First-principles data

RPBE gives diffusion of the pair of substitutional Ti and a vacancy on Al sites in bulk Al3Sc (remark: the same calculation in r2SCAN missed its lab check; not relaxed in its magnetic state) a barrier to migration of 1.01 eV.
r2SCAN+rVV10 predicts that a bilayer of BiTeCl (Te-Bi-Cl from the bottom) on BiTeCl (Cl-Bi-Te from the bottom) sliding from AcB CaB to AcB AbC stacking (sites lettered from the bottom, anions in capitals) (remark: not checked against measurements) has an a (fixed at the monolayer value) of 4.247 angstrom, a magnitude of ΔV across a lone BiTeCl layer on this lattice of 0.980 V, a Δ(V$_{vac}$,top − V$_{vac}$,bottom) of 62.4 mV, a switchable 2D sheet polarization (half the size of the change in dipole per area normal to the plane) of 0.276 pC/m, an interlayer binding energy of 14.64 meV Å⁻² and an interlayer sliding barrier of 21.21 meV per unit cell.
r2SCAN on r2SCAN+rVV10 geometries gives a C atom (bonded to 2 H, N and C) of intact adsorbed AlH3(NEtMe2) on uncovered (111) face of copper (θ = 1.14 nm⁻²) (remark: at best metastable, as a reacted form is lower; the hole is probably overscreened in this small cell) an atoms-in-molecules (AIM) charge on C with the core vacancy present and its charge counted of -0.77 e and a core-hole-induced increase in the adsorbate's Bader electron count (overestimates CT) of 0.46.
r2SCAN predicts that PbSe(110) (Fm$\bar{3}$m, #225) (17.5 Å thick slab, relaxed (1×1) surface cell, cleaved between planes 2.18 Å apart, both surfaces terminated by Pb and Se, Pb atom 0.04 Å below the topmost atom) has an outward displacement from the ideal bulk position of -0.14 angstrom, an in-plane shift Δr$_{∥}$ from the bulk lattice site of 0.27 angstrom, a q$_{Bader}$ of 0.88 e and a minimum Pb-Se distance of 2.819 angstrom.
PBEsol on r2SCAN geometries predicts that Sb on Nb's site in amorphous NbN (mean over sites) (remark: not checked against measurements; a learned potential made the glass; sites were chosen for an easy hop of the host's atom) has a defect-pair binding energy with a neighbouring V_Nb (positive: attractive, negative: repulsive) of 0.31 eV.
rev-vdW-DF2 gives Ir(CH2CHCH) adsorbed on Si-terminated IrSi(011) (axes b < a < c) precovered with 15.3 Si per nm² (1.57 nm² cell) (remark: the surface itself rearranges; the layer is metastable) a net QTAIM charge on the adsorbate of -1.97 e, a ΔΦ$_{ads}$ of -0.13 eV and a highest-frequency harmonic mode of the adsorbate of 3075 1/cm.
PBEsol gives polar orthorhombic HfO$_{2}$ (space group 29) with cation-site Ba at 6.25% and compensating O vacancies on 3.12% of the O sublattice (in-plane lattice fixed to the polar phase's (111) plane at +2% biaxial strain, most stable orientation of this phase, one Hf$_{30}$Ba$_{2}$O$_{62}$ special quasirandom structure) (remark: not checked against measurements) a relative energy with respect to the ferroelectric Pca2_1 film of 0.0 meV per formula unit.
ωB97M-V//ωB97X-D3(BJ) gives the gas-phase ligand exchange Pt(CH3)2(cod) + SiH3N(CH3)2 → Pt(N(CH3)2)(CH3)(cod) + SiH3CH3 (cod: 1,5-cyclooctadiene) (remark: not checked against measurements) a ΔH$_{r}$(T = 298 K) of 52.5 kJ mol⁻¹, a reaction Gibbs energy Δ$_{r}$G at 100 °C and 1 bar of 63.7 kJ mol⁻¹, a reaction Gibbs energy Δ$_{r}$G at 200 °C and 1 bar of 66.9 kJ mol⁻¹, a reaction Gibbs energy Δ$_{r}$G at 300 °C and 1 bar of 70.1 kJ mol⁻¹ and a reaction Gibbs energy Δ$_{r}$G at 400 °C and 1 bar of 73.3 kJ mol⁻¹.
r2SCAN+rVV10 gives a free-standing (001) film of 6 cation layers cut from monoclinic (P21/c) ZrO2 (2×1 cell, bare, doped with 1 Al for Zr and 1 F for O per 54 Å² cell, dopants in the second cation layer) (remark: not checked against measurements) a minimum separation d$_{min}$ between aluminum and fluorine atoms of 1.85 angstrom and an average change in host bond vectors far from the dopant sites of 0.01 angstrom.
HSE06 on r2SCAN geometries gives an O atom (bonded to 3 In and 1 Ga at 2.03 to 2.18 Å) in amorphous ternary oxide containing indium and gallium in a mole ratio of 2 to 1 (melt-quench model no. 5, without defects) (remark: such values missed their lab check; a learned potential made the glass) a ¹⁷O quadrupolar coupling constant C_Q of -2.12 MHz.
PBEsol ΔSCF on r2SCAN geometries predicts that an O atom (bonded to 1 Al at 1.82 Å, 1 Hf at 2.05 Å and 1 W at 2.12 Å; bonded to the added Al; 1.3 Å outside the electrode's outer plane) at Al on W's site (in the electrode's outer plane) in a stack of amorphous HfO$_{2}$ film with W(110) top and bottom electrodes and 6.2 × 10¹⁴ cm⁻² of extra oxygen (remark: atoms' shifts narrowly missed their lab check; one small model of the interface; the stack has a lower, rebuilt form; the shift's zero is unsure by a few tenths of an eV) has an O 1s core-level shift relative to the mean binding energy 3 to 5.5 Å from the metal in defect-free amorphous HfO$_{2}$ of -0.57 eV, a frozen-orbital (initial-state) contribution to the O 1s BE shift relative to the mean line of defect-free amorphous HfO$_{2}$ at 3–5.5 Å from the metal of -0.11 eV and an O 1s core-level shift due to final-state effects, taking as reference the mean line 3 to 5.5 Å from the metal in the defect-free amorphous HfO$_{2}$ layer of -0.46 eV.
TASK on r2SCAN geometries predicts that hexagonal ZnO (P63mc) in which H substitutes for 1.39% of the O (dopant concentration 5.9×10²⁰ cm⁻³) (periodic dopants in the neutral charge state, lattice vectors of the r2SCAN-relaxed undoped host, spin-orbit effects omitted) (remark: the same calculation in HSE06 missed its lab check) has an E$_{F}$ − E$_{VBM}$ of 2.858 eV, an increase in the optical gap ΔE$_{g}$,opt of 0.885 eV, an electron effective mass from the plasma frequency of 0.431 m_0 and a bare free-carrier plasmon energy of 1.37 eV.
PBEsol ΔSCF on r2SCAN+rVV10 geometries predicts that a surface In atom (bonded to 5 O, and to O of the adsorbate; 1.2 Å below the adsorbate-free surface's top heavy atom) beside the adsorbed product of the step O-Sn(OMe)3* + H2O → O-Sn(OH)(OMe)2* + MeOH (earlier: Sn(OMe)4 monomer binds at O-H and loses OMe as MeOH) on amorphous InGaZnO$_{4}$ with 6.9 OH groups/nm² (θ = 0.86 nm⁻²) (remark: its lab check passed, but had no case like this; one small patch, and a learned potential made the glass; the surface is metastable, as it has a lower form; the product may have lower forms) has a XPS chemical shift of In 3d5/2 from the substrate component of 0.51 eV.
PBEsol on HSE06 geometries predicts that the $\mathrm{Ga_{As}}$–$\mathrm{Ga_{As}}$ center in zinc blende GaAs (charge -1, spin 1/2, about C1 symmetry, nucleus: Ga with 4 As at 2.44 to 2.46 Å, 6.13 Å from the atom with the most spin) (remark: sensitive to the k-mesh; the isotropic part lacks core polarization) has a ⁶⁹Ga isotropic hyperfine coupling of 57.0 MHz and an anisotropic part (A∥ − a$_{iso}$)/2 of the ⁶⁹Ga hyperfine interaction of 9.75 MHz.
r2SCAN+rVV10 gives In_4 supported on non-terminated Si(100) with a p(2×2) buckled-dimer structure (no chemical reaction with the support) (remark: this method missed its lab check; the flat form isn't level) a relative energy of the upright or heaped isomer with respect to the flat-lying isomer of 1.73 eV.
one-shot HSE06 on r2SCAN+rVV10 orbitals and geometries predicts that an unsupported (110) nanosheet comprising 8 cationic layers of m-Hf$_{0.5}$Zr$_{0.5}$O$_{2}$ (P21/c) (interleaved Hf and Zr planes, top and bottom surfaces each with 1 HF adsorbed per 38 Å² cell) (remark: not checked against measurements; sensitive to the arrangement of H; the k-mesh can miss a band edge) has an IP (surface with the higher vacuum level) of 8.42 eV, an ionisation energy I measured to the lower of the slab's two vacuum levels of 8.34 eV, an electron affinity (E$_{vac}$ − E$_{C}$), higher-E$_{vac}$ face of 2.84 eV, an electron affinity of the surface with the lower vacuum level of 2.75 eV and a calculated band gap E$_{g}$ (counting any surface states) of 5.58 eV.
LDA predicts that (K, Ta) co-doped Ruddlesden-Popper Sr$_{4}$Ti$_{3}$O$_{10}$ (2 K on Sr sites and 2 Ta on Ti sites per 2 formula units) (most stable ordering found, fully relaxed to zero stress, space group C2, a ≤ b in the undistorted Ruddlesden-Popper cell) (remark: the same calculation in PBEsol on the r2SCAN+rVV10 structure missed its lab check; the Ruddlesden-Popper cell can't hold tilts that may lower it) has an ε$_{∞}$,aa of 5.26, a clamped-ion permittivity along the b axis of 5.26 and an ε^∞_cc of 4.84.
PBE0-D3(BJ)/SMD//B3LYP-D4 with no outer waters and a literature proton hydration energy predicts that the aqueous equilibrium [Mn(C3H3O4)(H2O)4]⁺ ⇌ [Mn(C3H2O4)(H2O)4] + H⁺ (ligand, in any protonation state: malonate) (remark: the same calculation in ωB97M-V/SMD missed its lab check; the method's mean absolute error on like measurements is 4.1 log units) has an acidity constant pK_a at 25 °C of 3.0.
TASK on r2SCAN geometries gives heavily zinc-doped 3C-SiC (F-43m) with 1.56% silicon-site substitution (7.6×10²⁰ cm⁻³) (periodic dopants in the neutral charge state, lattice vectors of the r2SCAN-relaxed undoped host, spin-orbit effects omitted) (remark: not checked against measurements; one dopant per cell can't show mixed charge states) a free-carrier-to-dopant ratio n$_{free}$/N$_{dop}$ (carriers in host bands) of 0.00.
r2SCAN gives an O vacancy near the interface of Al2SiO5 on GaN(0001) (3.7 Å into the amorphous Al2SiO5 from interface 2, the N face, (000-1), of GaN against Al2SiO5, at a site bonded to 1 Al + 1 Si, Fermi level at the VBM of GaN, against O2 molecules) (remark: one site in one model; not checked against measurements) a defect formation energy E$_{f}$ for q = +1 of 3.08 eV.
r2SCAN ΔSCF on r2SCAN+rVV10 geometries gives a surface Ti atom (bonded to 5 O, and to N of the adsorbate; 0.6 Å below the adsorbate-free surface's top heavy atom; one of 3 alike) beside the adsorbed product of the step Ta(NMe2)5 → Ta(NMe2)4* + NMe2* on bare anatase TiO2(101) (coverage 0.86 per nm²) (remark: its lab check passed, but had no case like this; its calibration, in a metal, may not carry over; the product may have lower forms; less sure, as electrons probably drifted into a level that the hole pulls down; less sure for a transition metal in a compound) a Ti 2p3/2 core-level binding energy (CLBE, from the surface's pre-adsorption vacuum level, aligned to one measured peak) of 463.04 eV.
HSE06 gives the $\mathrm{Be_{Zr}}$ defect in t-ZrO$_{2}$ a 0–0 transition energy for electron capture starting from charge state +3 of 4.27 eV, a Franck–Condon relaxation energy on electron trapping by the +3 charge state of 1.72 eV, a mean energy of the phonons coupled to electron capture by a center of charge +3 of 88 meV, a HR factor S, lower limit (e⁻ capture, charge state +3) of 19.5, a classical nonradiative multiphonon (NMP) barrier for electron capture in charge state +3 of 0.94 eV and a luminescence band maximum for radiative capture of an electron by the defect with charge +3 of 2.55 eV.
ωB97M-V/SMD//B3LYP-D4 gives Si(NH$_{2}$)(OH)$_{2}$-N(SiH$_{3}$)$_{2}$ + HO$_{2}$⁻ (O-O intact) in aqueous solution, Si-N bond cleavage (silicon nitride cluster model) (associative attack at 1 molar etchant, with 3 more water molecules included explicitly) (remark: this method missed its lab check) a ΔE$_{el}$(separated reactants → reactant complex) of -79.3 kJ mol⁻¹, an electronic energy of the Si–O bond-forming first transition state with respect to the separated reactants of -27.9 kJ mol⁻¹, an electronic energy of the first intermediate (adduct) relative to the separated reactants of -65.4 kJ mol⁻¹, a ΔE$_{elec}$ of the H-transfer transition state TS2 vs. separated reactants of -42.2 kJ mol⁻¹, an E$_{el}$(INT2, adduct) − E$_{el}$(separated reactants) of -71.3 kJ mol⁻¹ and an electronic energy of TS3 (Si–O bond formation) relative to separated reactants of -43.4 kJ mol⁻¹.
HSE06 on r2SCAN geometries gives an H atom (of a hydroxyl; nearest O at 1.002 and 1.62 Å; its O has Ga at 1.84 Å (which has 4 O), Ga at 1.95 Å (4 O)) at an O vacancy holding two H (charge +2; as one H on metal and a hydroxyl; the missing O was bonded to 3 Ga; nearest metals Ga at 1.8 Å, Ga at 2.1 Å, Ga at 2.1 Å, Ga at 3.1 Å and Ga at 3.6 Å) in amorphous In-Ga oxide (In:Ga = 1:5) (remark: such values missed their lab check, which had only other elements; a learned potential made the glass) a ²H C_Q of 0.183 MHz and an asymmetry η$_{Q}$ of the quadrupole coupling tensor of 0.11.